Calculated properties

Within r2SCAN+rVV10, Sn3AsTe2 [C2/c] is found to have a worst-axis ρ0λ of 22.2 ×10⁻¹⁶ Ω m². ordered CaIn0.5Al0.5 [Amm2] was studied in r²SCAN, where its worst-axis ρ0λ equals 49.4 ×10⁻¹⁶ Ω m². Pd2Pt6Zn [P4_2/mnm] was studied in r²SCAN, where its worst-axis ρ0λ equals 11.4 ×10⁻¹⁶ Ω m². Sc5CoGa2 [Pbam] was studied in r²SCAN, where its worst-axis ρ0λ equals 61.5 ×10⁻¹⁶ Ω m². Sc6Ge2Te3Se [C2/m] was studied in r²SCAN, where its worst-axis ρ0λ equals 35.7 ×10⁻¹⁶ Ω m². Within r²SCAN, La2Pd2Ag [P4/mbm] is found to have a worst-axis ρ0λ of 18.8 ×10⁻¹⁶ Ω m². Within r²SCAN, TiCu5Zn2 [I4/mmm] is found to have a worst-axis ρ0λ of 39.8 ×10⁻¹⁶ Ω m². Within r²SCAN, Rh2GeSb [Pmc2_1] is found to have a worst-axis ρ0λ of 57.3 ×10⁻¹⁶ Ω m². La3Pd7Si4 [C2/m] was studied in r²SCAN, where its worst-axis ρ0λ equals 38.9 ×10⁻¹⁶ Ω m². La2Mg3Pd2 [C2/m] was studied in r²SCAN, where its worst-axis ρ0λ equals 32.6 ×10⁻¹⁶ Ω m². Within r2SCAN+rVV10, NbS2 [P63mc] is found to have a worst-axis ρ0λ of 105 ×10⁻¹⁶ Ω m² and a current spin polarization of 39 %. ZrPdZn [P-62m] was studied in r²SCAN, where its worst-axis ρ0λ equals 23.5 ×10⁻¹⁶ Ω m². Zr6As2N [C2/m] was studied in r²SCAN, where its worst-axis ρ0λ equals 43.4 ×10⁻¹⁶ Ω m². La2Ni3CuSi4 [P-4m2] was studied in r²SCAN, where its worst-axis ρ0λ equals 22.3 ×10⁻¹⁶ Ω m². Within r²SCAN, Y2PdAu3Ga4 [P-4m2] is found to have a worst-axis ρ0λ of 17.8 ×10⁻¹⁶ Ω m². Within r²SCAN, Ce4N2S3 [C2/m] is found to have a worst-axis ρ0λ of 209 ×10⁻¹⁶ Ω m² and a current spin polarization of -23 %.